Calculations on Ge2AsTe6 [C2/c, monoclinic] with G0W0@r²SCAN yield a G0W0 quasiparticle lifetime of electrons 2 eV above the Fermi level of 9.2 fs, an electron λ_inel (2 eV, G₀W₀) of 3.0 nm, an electron λ_inel (5 eV, G₀W₀) of 0.9 nm, a G0W0 quasiparticle lifetime of holes 2 eV below the Fermi level of 4.7 fs and a G0W0 hole inelastic mean free path at 2 eV of 1.8 nm.
Calculations on ScTi2Al5 [I4/mmm, tetragonal] with linear response in r²SCAN yield a λ_ep (r2SCAN, with any SOC correction) of 0.29.
Calculations on a BaPbTeO6(10-11) slab [P312, trigonal] with r²SCAN (remark: may be polar) yield a surface energy per unit area of 0.80 J/m^2.
With r²SCAN, we obtain for Fe2Co2Ge [R-3m, rhombohedral] a site magnetic moment (max.) of 3.02 Bohr magnetons, a magnetic polarization J of 1.65 T, an absolute spin polarisation at the Fermi level of 23 % and an energy of the lowest non-ferromagnetic order relative to the ferromagnetic state of 121 meV per magnetic atom.